Q: What does r2SCAN give for intermetallic Sc₄IrGa₃ (No. 123)?
A: The zz component of the Ir electric-field-gradient tensor in its principal axis system is -6.41 ×10²¹ V/m², the η_Q(Ir) is 0.00, the Ir quadrupolar coupling constant C_Q (absolute value) is 126 MHz and the highest nuclear quadrupole resonance frequency of iridium is 63.2 MHz.